Calculated properties

## OH-terminated amorphous HfO2 (6.7 OH nm⁻²), HfCl4 adsorbed on a full inhibitor layer of ethanol (bound by EtOH + OH* → C2H5O* + H2O; 5.9 per nm²), less one molecule per cell,, 1.19 nm² supercell
r2SCAN+rVV10 results
remark: not checked against measurements; it binds more strongly between the inhibitors; one patch of a glass that a learned potential made
molecular adsorption energy (negative if bound): -0.58 eV

## reaction Ta((CH3)3CN)(N(CH3)2)2(NH)* → Ta((CH3)3CN)(N(CH3)2)2N* + H* on N-terminated ε-TaN(10-11)
rev-vdW-DF2 results
remark: this method puts whole depositions too far uphill
surface reaction energy ΔE, each adsorbate in its own cell: -0.91 eV